First-principles data

When a top Ga atom (originally bonded to 5 F) carrying 3 HCOO (the surface has 3 F fewer) on GaF3(01-12) at its fivefold site (2.01 nm² slab cell) is calculated with r²SCAN+rVV10 (remark: a state may be metastable), the q_Bader(Ga) is 2.18 e, the overall QTAIM (Bader) charge of the ligands is -1.92 e, the Δz(Ga), outward positive is 0.25 Å, the shortest Ga-surface bond distance, d_min is 1.88 Å and the remaining back-bond count of the Ga atom to the surface is 3.